Simulation summary

r2SCAN + a Boltzmann size-effect model run on tungsten aluminum boride MAB phase, (110) single crystal, transport along [001], fully diffuse surface scattering (p = 0) (remark: not checked against measurements; its bulk resistivity comes from a calculation that missed its lab check) finished: 295 K resistivity of a square nanowire, 5 nm × 5 nm cross-section = 65.7 micro-ohm cm, 295 K resistivity of a square nanowire, 10 nm × 10 nm cross-section = 44.1 micro-ohm cm, 295 K resistivity of a square nanowire, 20 nm × 20 nm cross-section = 32.5 micro-ohm cm